Q: What does DFT-r2SCAN give for CdGaAsS [R3m] (at 300 K)?
A: The κ_L along a is 15 W/mK, the phonon thermal conductivity along b is 15 W/mK and the lattice thermal conductivity κ_l in the c direction is 12 W/mK.

Q: What does DFT-r2SCAN give for yttrium borate (YBO3) [P-1] (600 K)?
A: The κ_L along a is 2.2 W/mK, the phonon thermal conductivity along b is 2.3 W/mK and the lattice thermal conductivity κ_l in the c direction is 2.1 W/mK.